Simulation summary

| Compound | System | Method | Remark | C_Q(⁷¹Ga) [MHz] |
|---|---|---|---|---|
| non-crystalline InGaZnO₄ | Ga atom (bonded to 4 O; 3.80 Å from the defect) at an O vacancy (charge +2; the missing O was bonded to 2 Ga and 1 Zn; nearest metals Ga at 1.6 Å, Zn at 1.9 Å, Zn at 2.5 Å, Ga at 2.8 Å and Zn at 3.1 Å) | HSE06 on r²SCAN geometries | such values missed their lab check; a learned potential made the glass; includes a lasting rearrangement of the glass | 15.2 |